Simulation summary

crystal & space group & system & method & remark & relative energy vs. FM start [meV per V atom] \\
\hline
SbVS$_{4}$ & P$\bar{6}$m2 & NSP calculation & r²SCAN & doubtful: it includes the strain energy of another functional's geometry & 214.3 \\
orthorhombic PVO$_{4}$ & Cmcm & NSP calculation & GGA-PBE & doubtful: it includes the strain energy of another functional's geometry & 705.1 \\
HfV$_{2}$O$_{6}$ & C222 & NSP calculation & rSCAN & doubtful: it includes the strain energy of another functional's geometry & 264.0 \\
rutile VO$_{2}$ & - & NSP calculation & PBE+U & doubtful: it includes the strain energy of another functional's geometry & 481.8 \\
PbVO$_{3}$ & P4mm & NSP calculation & optB86b-vdW & doubtful: it includes the strain energy of another functional's geometry & -235.6 \\
VNbO4 & I-4m2 & no spin & PBE+rVV10L & doubtful: it includes the strain energy of another functional's geometry & 341.4 \\
LaVO3 & Pnma & no spin & r2SCAN+rVV10 & doubtful: it includes the strain energy of another functional's geometry & 621.9 \\
Mg$_{4}$VN$_{4}$ & P$\bar{4}$3m & NSP calculation & GGA-PBEsol & - & 89.54 \\
WVO$_{4}$ & P2$_{1}$/c & NSP calculation & GGA-PBE & doubtful & 100.2 \\
LiVF$_{5}$ & C2/c & NSP calculation & PBE0 & doubtful: it includes the strain energy of another functional's geometry & 1316 \\
HfVO4 & P21 & spins alternating (010) planes & LDA+U & doubtful: it includes the strain energy of another functional's geometry & 2.27 \\
Hf$_{2}$VN$_{3}$ & Immm & NSP calculation & GGA-PBE & doubtful: it includes the strain energy of another functional's geometry & 71.64 \\